Q: What does r²SCAN give for Pt₅PdGe₂Si (Amm2)?
A: The density of electronic states g(E) within roughly 0.2 eV on either side of the Fermi level is 0.199 states/eV per atom.

Task: estimate the MS2 result for CsRbSnF₆ (P-3m1) (P-3m1 atomic arrangement with 100% mixed pairs) (remark: doubtful: it includes the strain energy of another functional's geometry).
Answer: energy per atom referenced to the P3m1 atomic arrangement -0.007 meV per atom

Task: estimate the GGA-PBE result for PbSi4Ge5 (I-4m2).
Answer: lowest zone-centre optic mode frequency (negative when imaginary) 32.61 1/cm

Task: estimate the HSE06@PBE result for MgZnSiO₄ (C2/m) (-2% strain applied along the [010] axis).
Answer: calculated VBM–CBM gap 5.37 eV

Task: estimate the revTPSS result for aluminium (Fm-3m).
Answer: density of electronic states g(E) within roughly 0.2 eV on either side of the Fermi level 0.388 states/eV per atom and average vF 14.83 10⁵ m/s

Task: estimate the MACE-MPA-0 (machine-learned potential) result for IrPtNiAl₃ (P4mm).
Answer: Hill-averaged shear modulus GH 57.33 GPa, isotropic Young's modulus in the Voigt–Reuss–Hill (VRH) scheme 157.5 GPa, C11 259.7 GPa, C12 169.7 GPa, C13 196.1 GPa and C33 224.1 GPa

Task: estimate the GW (G₀W₀@PBE) result for W2Se3S (Cm).
Answer: calculated VBM–CBM gap 1.21 eV

Q: What does GGA-PBE give for ordered In₀.₅Ga₀.₂₅Al₀.₂₅N (P3m1) (at 9 gigapascals)?
A: The unit-cell parameter a is 3.301 angstrom, the unit cell dimension c is 10.89 angstrom, the mass per unit volume is 6.178 g cm⁻³, the mean nearest-neighbor separation is 1.958 angstrom, the minimum first-shell distance around Al is 1.847 angstrom and the d_max from Al to its first coordination shell is 1.977 angstrom.

Q: What does GGA-PBEsol give for B₃AsSb₂ (P3m1)?
A: The Debye characteristic temperature from elastic data is 522.5 K.

When NiFe (tetrataenite, P4/mmm) is measured, the density is 8.275 g/cm³ (calculated from cell).
Task: estimate the GGA-PBEsol result for NiFe (Pm-3m).
Answer: mass per unit volume 8.604 g cm⁻³, mean nearest-neighbor separation 2.431 angstrom, unit-cell parameter a 2.807 angstrom and min. NN distance for Ni 2.431 angstrom

Task: estimate the LDA result for MgMnTe₂ (P-4m2).
Answer: maximum local spin moment 4.492 μ_B

Task: estimate the GGA-PBEsol result for ScCoTe (P4₂/mmc).
Answer: volume 18.8 Å³/atom